Computed values

interstitial H near the interface of amorphous Al2O3 on SnO(001), 0.2 Å deep on the SnO side of interface 1, q = +1 bonds to 1 O, q = -1 bonds to 1 Sn by TASK (remark: one site in one model; one charge is only metastable; the same calculation in HSE06 missed its lab check) -> (+1/0) charge transition level above the VBM of SnO 1.30 eV, (0/-1) charge transition level above the VBM of SnO -0.74 eV